{"formula": "AlGaSb2", "sg": "P-4m2", "xc": "HSE06", "electronic permittivity": 11.80, "lowest optical vibration at Γ [cm⁻¹]": 66, "highest vibration at Γ, with the longitudinal shift [cm⁻¹]": 341}
{"formula": "InSb5", "sg": "P-3m1", "xc": "r²SCAN+rVV10", "density [g/cm³]": 7.00, "energy above competing phases [meV/atom]": 83, "cohesive energy [eV/atom]": 2.75, "states at Fermi level [per eV per atom]": 0.50}
{"formula": "Na5Sn2", "sg": "R-3m", "xc": "r2SCAN", "spin polarisation of the current, negative for the minority spin [%]": 0.0, "lowest plasma frequency of any direction [eV]": 2.38, "highest plasma frequency of any direction [eV]": 3.09, "resistivity times mean free path [10⁻¹⁶ Ω m²]": 35.5, "resistivity times mean free path, along the best axis [10⁻¹⁶ Ω m²]": 31.1, "resistivity times mean free path, along the worst axis [10⁻¹⁶ Ω m²]": 49.1}
{"formula": "BrSe3Y2", "sg": "Immm", "xc": "r2SCAN", "mean electron mass [electron masses]": 0.39}